Be-doped polar orthorhombic HfO₂ (Pca2₁) with Be on 6.25% of cation sites and charge-compensating vacancies on 3.12% of O sites, zero pressure, one Hf₃₀Be₂O₆₂ SQS
functional: HSE06
mean static permittivity (at fixed strain): 21.1
static permittivity along the long axis a (at fixed strain): 18.1
static permittivity along b (at fixed strain): 22.3
static permittivity along the polar axis c (at fixed strain): 22.9

Ca-substituted m-phase ZrO₂ (P21/c) with a Ca cation fraction of 6.25% and a compensating O-vacancy fraction of 3.12%, zero pressure, one Zr₃₀Ca₂O₆₂ SQS
functional: r2SCAN+rVV10
mean static permittivity (at fixed strain): 19.3
lowest principal static permittivity (at fixed strain): 16.5
middle principal static permittivity (at fixed strain): 20.1
highest principal static permittivity (at fixed strain): 21.2

P42/nmc-phase HfO₂ whose cation sites are 3.12% Ca and whose O sites are 1.56% vacant, the vacancies compensating the dopant, coherent with the (111) plane of the polar phase at 0% biaxial strain, in its own most stable orientation, one SQS supercell (Hf₃₁CaO₆₃)
functional: LDA
remark: the same calculation in r2SCAN+rVV10 missed its lab check; the tetragonal cell is distorted, and is tetragonal only on average; linear only in small fields
mean static permittivity (at fixed strain): 30.9
static permittivity normal to the film (at fixed strain, with its fourfold axis at about 55° to the film's normal): 36.4
lowest principal static permittivity (at fixed strain): 22.4
middle principal static permittivity (at fixed strain): 29.6
highest principal static permittivity (at fixed strain): 40.6

Sr-substituted m-phase HfO₂ (P21/c) with a Sr cation fraction of 6.25% and a compensating O-vacancy fraction of 3.12%, zero pressure, one Hf₃₀Sr₂O₆₂ SQS
functional: r2SCAN+rVV10
mean static permittivity (at fixed strain): 17.6
lowest principal static permittivity (at fixed strain): 15.0
middle principal static permittivity (at fixed strain): 18.5
highest principal static permittivity (at fixed strain): 19.3

Sc-substituted m-phase ZrO₂ (P21/c) with a Sc cation fraction of 6.25% and a compensating O-vacancy fraction of 1.56%, zero pressure, one Zr₃₀Sc₂O₆₃ SQS
functional: r2SCAN+rVV10
mean static permittivity (at fixed strain): 19.3
lowest principal static permittivity (at fixed strain): 16.2
middle principal static permittivity (at fixed strain): 20.2
highest principal static permittivity (at fixed strain): 21.5

Lu-doped polar orthorhombic HfO₂ (Pca2₁) with Lu on 18.8% of cation sites and charge-compensating vacancies on 4.69% of O sites, zero pressure, one Hf₂₆Lu₆O₆₁ SQS
functional: HSE06
remark: the polar phase is strongly distorted; a more distorted form of the stress-free polar phase is lower
mean static permittivity (at fixed strain): 22.7
static permittivity along the long axis a (at fixed strain): 19.6
static permittivity along b (at fixed strain): 23.0
static permittivity along the polar axis c (at fixed strain): 25.6

P42/nmc-phase HfO₂ whose cation sites are 6.25% Gd and whose O sites are 1.56% vacant, the vacancies compensating the dopant, coherent with the (001) plane of the polar phase at 0% biaxial strain, in its own most stable orientation, one SQS supercell (Hf₃₀Gd₂O₆₃)
functional: LDA
remark: the same calculation in r2SCAN+rVV10 missed its lab check; the tetragonal cell is distorted, and is tetragonal only on average
mean static permittivity (at fixed strain): 30.5
static permittivity normal to the film (at fixed strain, with its fourfold axis in the film's plane): 32.3
lowest principal static permittivity (at fixed strain): 22.2
middle principal static permittivity (at fixed strain): 29.8
highest principal static permittivity (at fixed strain): 39.4

Gd-doped rutile TiO₂ with 2 Gd replacing Ti and 1 O vacancy per 8 formula units, lowest-energy configuration found, relaxed to zero stress, space group C2, ideal rutile axes with a ≤ b, single domain at 0 K and constant strain
functional: r2SCAN+rVV10 with PBEsol's Born charges and ε∞
remark: this method missed its lab check; undoped rutile TiO2 comes out much too soft
mean static permittivity: 37.5
static permittivity along a: 30.1
static permittivity along b: 30.1
static permittivity along c: 52.4

Ni-substituted m-phase HfO₂ (P21/c) with a Ni cation fraction of 6.25% and a compensating O-vacancy fraction of 3.12%, zero pressure, one Hf₃₀Ni₂O₆₂ SQS
functional: PBEsol
mean static permittivity (at fixed strain): 17.6
lowest principal static permittivity (at fixed strain): 14.9
middle principal static permittivity (at fixed strain): 18.3
highest principal static permittivity (at fixed strain): 19.5

ZrO₂ (Pca2₁), +3% biaxial strain in the (001) plane of the film
functional: r2SCAN
remark: not checked against measurements
mean static permittivity (at fixed strain): 30.4
static permittivity normal to the film (at fixed strain): 31.6
mean optical permittivity: 5.01
static permittivity along the long axis a (at fixed strain): 22.2
static permittivity along b (at fixed strain): 37.5
static permittivity along the polar axis c (at fixed strain): 31.6

Be-doped rock-salt MgO (3 Be replacing Mg in 16 formula units), single-domain Cm phase, lowest-energy configuration sampled, clamped at its stress-free lattice, 0 K, pseudocubic axes ordered a ≤ b ≤ c
functional: PBEsol
remark: the same calculation in r2SCAN+rVV10 missed its lab check; r2SCAN+rVV10 misses the rise in permittivity seen in real (Be,Mg)O films
mean static permittivity: 9.66
static permittivity along a: 9.68
static permittivity along b: 9.65
static permittivity along c: 9.65

TiO₂ in the rutile structure, (101) film clamped to the lattice of SnO2, space group Pc, the ideal rutile cell's axes, single domain at 0 K and fixed strain
functional: PBEsol
remark: the same calculation in r2SCAN+rVV10 missed its lab check; the cell is polar, so this may be a frozen ferroelectric's response; undoped rutile TiO2 comes out much too soft
mean static permittivity: 87.9
static permittivity normal to the film: 186
static permittivity along a: 75.2
static permittivity along b: 41.0
static permittivity along c: 147

Ba-substituted m-phase Hf₀.₅Zr₀.₅O₂ (P21/c) with a Ba cation fraction of 3.12% and a compensating O-vacancy fraction of 1.56%, coherent with the (001) plane of the polar phase at -1% biaxial strain, in its own most stable orientation, one SQS supercell (Zr₁₆Hf₁₅BaO₆₃)
functional: LDA
remark: not checked against measurements
mean static permittivity (at fixed strain): 18.2
static permittivity normal to the film (at fixed strain, with its long axis along the film's normal and its twofold axis in the film's plane): 15.6
mean optical permittivity: 5.17
lowest principal static permittivity (at fixed strain): 15.2
middle principal static permittivity (at fixed strain): 19.5
highest principal static permittivity (at fixed strain): 20.1

anatase TiO₂ supercell of 8 formula units with 2 Sc and 1 W substituting for Ti, lowest-energy configuration in the search, zero-stress geometry, symmetry P1, a ≤ b along the parent anatase axes, single-domain crystal at constant strain, 0 K
functional: PBEsol
remark: the same calculation in r2SCAN+rVV10 missed its lab check; functionals disagree over twofold along one direction; functionals disagree on whether it's polar; the cell is polar, so this may be a frozen ferroelectric's response
mean static permittivity: 74.4
static permittivity along a: 115
static permittivity along b: 84.8
static permittivity along c: 23.5

polar orthorhombic (Pca21) Hf0.5Zr0.5O2 with Si on 6.25% of the cation sites, (001) film at -2% biaxial strain, one quasi-random Hf15Zr15Si2O64 cell
functional: r2SCAN+rVV10
remark: not checked against measurements
mean static permittivity (at fixed strain): 23.7
static permittivity normal to the film (at fixed strain): 28.7
mean optical permittivity: 4.80
static permittivity along the long axis a (at fixed strain): 18.0
static permittivity along b (at fixed strain): 24.5
static permittivity along the polar axis c (at fixed strain): 28.7

oxygen-deficient m-Hf₀.₇₅Zr₀.₂₅O₂, S.G. P21/c, 1.56% of the oxygen sublattice vacant without charge compensation, zero pressure, one Hf₂₄Zr₈O₆₃ SQS
functional: LDA
remark: not checked against measurements
mean static permittivity (at fixed strain): 18.0
mean optical permittivity: 5.26
lowest principal static permittivity (at fixed strain): 14.5
middle principal static permittivity (at fixed strain): 18.6
highest principal static permittivity (at fixed strain): 20.8